Calculated properties

With rev-vdW-DF2, we obtain for NTe (space group Cmcm) a density of 6.231 g/cm³, a lattice constant a of 3.341 Å and a lattice constant b of 10.60 Å. With r²SCAN, we obtain for Pd3Pt3Al8 (space group P2/m) a density of 8.149 g/cm³, a mean distance to the nearest neighbour of 2.498 Å, a lattice constant a of 5.959 Å, a lattice constant b of 4.043 Å, a lattice constant c of 9.799 Å and a β of the conventional cell of 104.8 °. With GGA-PBEsol, we obtain for CuCd2InSe4 (space group I-42m) a density of 5.707 g/cm³, a mean distance to the nearest neighbour of 2.489 Å, a lattice constant a of 5.914 Å, a lattice constant c of 11.97 Å and a mean distance from the Cu site to its 4 nearest neighbours of 2.403 Å. With r²SCAN, we obtain for SrBaZr2O6 (space group P4/mmm) a density of 5.730 g/cm³, a mean distance to the nearest neighbour of 2.253 Å, a lattice constant a of 4.178 Å, a lattice constant c of 8.356 Å and a mean distance from the Zr site to its 6 nearest neighbours of 2.089 Å.